Simulation summary

Calculations on Gd₃AlO₆ (Cmc2₁) with r2SCAN, with HSE06's ε∞ yield a highest phonon frequency at Γ with the non-analytical term correction of 790 cm^-1. Calculations on Hf₂Se₃ (Cc) with r²SCAN yield a spin polarization P of the electric current (P < 0 for minority spin) of 0.00 %, a minimum plasma frequency over all directions of 1.16 eV, a maximum plasma frequency over all directions of 3.70 eV, a resistivity–mean free path product of 23.8 10⁻¹⁶ Ω m², a best-axis resistivity scaling figure of merit ρ_0 × λ of 16.6 10⁻¹⁶ Ω m² and a resistivity times electron mean free path along the axis where the product is largest of 131.5 10⁻¹⁶ Ω m². With r²SCAN, we obtain for FeCo₄Ga (101) (C2/m) an E_vac − E_F of 4.76 eV. With r²SCAN, we obtain for Ho₄PtCu₃ (Pm) a formation energy of -0.59 eV/atom. Calculations on ScMoO4 (P-1) with r²SCAN yield a net magnetization of 0.00 μ_B/atom. With r2SCANh, we obtain for Be2SnGeP4 (I-4) an ε_inf of 9.20, a lowest zone-centre optical mode frequency of 124 cm^-1 and a highest phonon frequency at Γ with the non-analytical term correction of 615 cm^-1. Calculations on Sc₆Sn₂O (20-21) (P-3m1) with r²SCAN yield an E_vac − E_F of 3.53 eV. With r²SCAN, we obtain for Hf₃NiO (Cmcm) a modulus of rigidity of 87 GPa and a Young's modulus of elasticity of 225 GPa. With HSE, we obtain for MgZnSeS (P3m1) a cell volume per atom of 23.0 Å³/atom. With r²SCAN, we obtain for Sc₆Ir₂O (P2₁/c) a lowest principal value of ρ_e-ph at 300 K from the r2SCAN functional of 191.01 μΩ·cm. With r2SCAN+rVV10, we obtain for Sr4SiAs4 (P-43n) a modulus of rigidity of 31 GPa and a Young's modulus of elasticity of 77 GPa. Calculations on La₂GdSi₂ (211) (P4/mbm) with r²SCAN yield a surface formation energy of 1.03 J/m².